DFT results

We ran PBEsol on the (100) face of NbRh (Pmma) (t_film = 20.4 Å) and found that its surface energy is 2.45 J/m². When a neutral V_Sn center in HfSnS2 (R-3m) (36 atoms per supercell) is calculated with HSE06, the density of states within about 0.4 eV of the Fermi level is 0.351 states/eV per atom.